DFT results

* an N vacancy with added H near the interface of SiO2 on GaN(1-100), 0.5 Å into the GaN from interface 1: r2SCAN (remark: one site in one model; one charge is only metastable; the passivant doesn't stay bonded at the defect; the same calculation in HSE06 missed its lab check) transition level above valence band of GaN (0/-1) 2.74 eV
* F-decorated V_N near the interface between Al2O3 and GaN(0001), 6.2 Å into the GaN from interface 2, the N face, (000-1), of GaN against Al2O3: HSE06 (remark: one site in one model; a metastable level; this method missed its lab check) transition level above valence band of GaN (+2/+1) 2.85 eV, transition level above valence band of GaN (+1/0) 2.40 eV
* Al-vacancy defect near the interface of pseudomorphically strained Al0.5Ga0.5N on GaN(0001), 1.0 Å into the Al0.5Ga0.5N from interface 2, the N face, (000-1), of GaN against Al0.5Ga0.5N, at a site bonded to 4 N: r2SCAN (remark: one site in one model; one charge is only metastable; the defect moves or rebonds away from this site; a broken-symmetry spin state; the same calculation in HSE06 missed its lab check) transition level above valence band of GaN (+2/+1) -0.29 eV
* an N vacancy with added 2 H near the interface of pseudomorphic Al0.25Ga0.75N on GaN(0001), 1.6 Å into the GaN from interface 1, the Ga face, (0001), of GaN against Al0.25Ga0.75N: HISS (remark: one site in one model; the same calculation in HSE06 missed its lab check) transition level above valence band of GaN (+1/-1) 3.81 eV